We ran r2SCAN+U on PbCoTc2O8 [C2/m] and found that its minimum technetium–oxygen bond distance d_min is 1.74 Å, its minimum cobalt–oxygen bond distance d_min is 1.98 Å and its minimum lead–oxygen bond distance d_min is 2.52 Å.